| Compound | Symmetry | System | Theory | Result |
|---|---|---|---|---|
| ordered W0.5Mo0.5O2 | Cmmm, #65 | - | r2SCAN | energy of formation -2.06 eV per atom |
| Ti2NiSn | Ama2 | (100) surface, 6.8 Å film | PW91 | calculated band gap 0.00 eV |